Simulation summary

1. amorphous SiO2 surface with an OH density of 4.1 nm⁻², reaction Mo(CO)6 → Mo(CO)5* + CO at a full inhibitor layer of butanoic acid (bound by nPrCOOH + OH* → C4H7O2* + H2O; 3.4 per nm²), less one molecule per cell,, 1.45 nm² cell: r2SCAN+rVV10 (remark: one patch of a glass that a learned potential made; the slab has a lower form) Bader net atomic charge of the reacting O at the saddle point -1.49 e, Bader net atomic charge of the reacting Mo at the saddle point 1.47 e, Bader net atomic charge of the reacting C at the saddle point 1.11 e
2. amorphous Al2O3 with 7.2 OH per nm², reaction O-H* + MoO2Cl2 → O-MoO2Cl* + HCl at a full inhibitor layer of butyltrihydroxysilane (bound by Si(nBu)(OH)3 + OH* → SiC4H11O3* + H2O; 3.6 per nm²), less one molecule per cell,, 1.11 nm² cell: r2SCAN+rVV10 (remark: an unconfirmed saddle; one patch of a glass that a learned potential made; the slab has a lower form) Bader net atomic charge of the reacting O at the saddle point -1.57 e, Bader net atomic charge of the reacting H at the saddle point 0.63 e, Bader net atomic charge of the reacting Mo at the saddle point 2.60 e, Bader net atomic charge of the reacting Cl at the saddle point -0.74 e
3. amorphous HfO2 with 6.7 OH per nm², reaction [C2H3O2]* + Hf(NEtMe)4 → NEtMe* + [C2H3O2]Hf(NEtMe)3* (Hf(NEtMe)4 = tetrakis(ethylmethylamido)hafnium) at a full inhibitor layer of acetic acid (bound by AcOH + OH* → C2H3O2* + H2O; 6.7 per nm²), less one molecule per cell,, 1.19 nm² cell: r2SCAN+rVV10 (remark: an unconfirmed saddle; one patch of a glass that a learned potential made) Bader net atomic charge of the reacting O at the saddle point -1.33 e, Bader net atomic charge of the reacting N at the saddle point -1.19 e